Si(100)-2×1 slab with one OH on every dimer atom on one side of the row and one H on every dimer atom on the other, reaction O-H* + BCl3 → O-BCl2* + HCl (first ligand exchange), 1.18 nm² cell | HSE06-D3(BJ)//r2SCAN+rVV10 with a CCSD(T) cluster correction (remark: r2SCAN+rVV10 missed its lab check on barriers) | intrinsic activation energy (adsorbed state to transition state) 1.15 eV | ΔE‡ relative to separated reactants 0.05 eV | E(TS) − E(adsorbed products) 1.05 eV | overall energy barrier including desorption (largest rise from any state to a subsequent one) 1.15 eV
dried amorphous SiO2, with strained, exposed Si and 1.4 free OH per nm², reaction Si2H6 → SiH2(SiH3)* + H* (opening one of the surface's Si-O bonds), 1.45 nm² cell | rev-vdW-DF2//r2SCAN+rVV10 (remark: r2SCAN+rVV10 missed its lab check on barriers; a lower, reacted state exists; one patch of a glass that a learned potential made; the slab has a lower form) | barrier height measured from the adsorbed state 0.40 eV
otherwise H-terminated Si(001)-(2×1), reaction F* + H* → HF(g) (recombinative desorption) at the two atoms of one dimer (Si-F and Ge-H), 2.36 nm² cell | HSE06-D3(BJ)//r2SCAN+rVV10 with a ωB97M-V cluster correction (remark: r2SCAN+rVV10 missed its lab check on barriers) | activation energy 2.64 eV | E(TS) − E(adsorbed products) 0.09 eV | overall energy barrier including desorption (largest rise from any state to a subsequent one) 2.90 eV
β-Si₃N₄ (0001) surface with NH₂ and NH densities of 6.0 and 6.0 nm⁻², respectively, reaction N-TaCl4* + NH3 → N-TaCl3(NH2)* + HCl (co-reactant's ligand exchange; following N-H* + TaCl5 → N-TaCl4* + HCl; the grafted Ta is bonded to one N of the surface; one surface proton has also moved), 1.50 nm² cell | rev-vdW-DF2//r2SCAN+rVV10 (remark: r2SCAN+rVV10 missed its lab check on barriers; the saddle may be that of another motion) | ΔE‡ (from the adsorbed state) 1.07 eV | apparent activation energy (TS relative to the separated reactants) 0.26 eV | backward barrier from an intermediate 0.42 eV